First-principles data

| crystal | space group | case | theory | remark | result |
|---|---|---|---|---|---|
| tetragonal La₂P | #141 | - | HSE06 | - | atomic volume 34.1 Å^3/atom |
| In2AlGaP3As | Cm | +0.5% biaxial strain in the (010) plane | GFN1-xTB (tight binding) | - | elastic strain energy 0.422 meV per atom; mean biaxial stress (tension positive) 0.586 GPa |
| orthorhombic Nb₃CN₂ | #38 | - | r²SCAN | - | atomic volume 11.7 Å^3/atom |
| orthorhombic IrAsTe | #31 | +2% equibiaxial strain in (100) | PBEsol | - | softest optical mode frequency at q = 0 (negative if unstable) 93.78 cm⁻¹ |
| monoclinic ordered NaAgBr₁.₅I₀.₅ | #5 | - | r²SCAN | - | directionally averaged hole effective mass (harmonic mean) 1.538 m₀; largest normal-mode wavenumber at the simulation cell's Brillouin-zone center 181.0 cm⁻¹; energy relative to the composition-weighted average of Ag₄Br₃I and Na₄Br₃I in their I-42m forms 0.438 meV per atom |
| tetragonal CaFe₂Al₃ | #123 | - | MS2 | - | calculated E_gap 0.00 eV |
| IrRuCu2Al4 | Cmm2 | - | PBEsol | without LO-TO splitting | ω_max(Γ) 498 cm⁻¹ |
| rhombohedral CsScSe₂ | #160 | - | PBEsol | - | average electron effective mass 0.59 m₀ |